Simulation summary

- Ba5Mg4Ga (P4/mmm), (101) surface plane, 8.1 Å film: SG4 (remark: doubtful) density of states within about 0.2 eV of the Fermi level 1.176 states/eV per atom
- Ag4Ge2S4TeSe (Cm): r2SCAN calculated band gap 0.8 eV
- MnHfAs2O8 (I-4m2), neutral As vacancy (site 2 of 2), 36-atom cell, from the pure elements: PBEsol (remark: not the ground state) formation energy 5.9 eV
- β-Mn-type Mo3Al2C, niobium at the molybdenum position, 1 in 12: HISS (remark: doubtful: the cells may differ in a second way, such as a distortion that only some of them made, so their differences needn't come from the stated change) density of states within about 0.4 eV of the Fermi level 0.395 states/eV per atom
- Hf3Zr4TiN8 (P3m1): r2SCAN lattice constant a 3.142 Å, lattice constant c 21.69 Å
- TiPbO4 (I4_1md), neutral titanium vacancy, 24-atom cell: HSE06 calculated widest gap near the Fermi level 0.881 eV, calculated gap between filled and empty levels 0.260 eV, largest spin moment on one atom 0.559 μB
- Cr4GeC2As (P-6m2): PBEsol+DMFT calculated band gap 0.0 eV
- BeTlCl3 (C2/m), (110) surface plane, 6.8 Å film: PET-OMat-S (machine-learned potential) surface energy 0.1 J/m2
- MnB2GeO6 (R-3): HSE06 calculated widest gap near the Fermi level 4.963 eV, calculated gap between filled and empty levels 4.963 eV, largest spin moment on one atom 4.516 μB
- CsVI3 (P6_3/mmc), (10-10) surface plane, 6.9 Å film: HSE12 (remark: not the ground state) magnetic moment 0.6 μB/atom
- SrNi4P2 (Cmmm), (110) surface, 14.9 Å film: r²SCAN+rVV10 (remark: doubtful: it includes the strain energy of another functional's geometry) surface energy 1.6 J/m2
- Pt2In3 (P-3m1): r2SCAN lattice constant a 4.569 Å, lattice constant c 5.581 Å [measured: a = 4.53, c = 5.51 Å (D5_13)]